DFT results

Q: What does HSE06+D3 give for C₉H₃Cl₂NO₂S (C2/c)?
A: The shortest bond length from C to its first coordination sphere is 1.076 angstrom and the maximum first-shell C–neighbour separation r_max is 1.415 angstrom.